Calculated properties

formula	space group	method	elastic constant C44 [GPa]	Poisson's ratio (Hill average)	longitudinal speed of sound in a polycrystal [km/s]	transverse speed of sound in a polycrystal [km/s]	elastic Debye temperature [K]
SnPb2Se2Te	I4/mmm	DFT (LDA)	15.18	0.269	3.425	1.925	209.6